Computed values

Crystal & Space group & Case & Method & Lattice constant a [Å] & Lattice constant c [Å] & Mean distance from the doped site to its 3 nearest neighbours [Å] & Change in volume per atom [%] \\
\hline
ZrPt2S3Se3 & P3m1 & Te substituting for Se (site 2 of 3), 1 in 12 & r2SCAN+D3(BJ) & 3.669 & 16.70 & 2.612 & 1.344 \\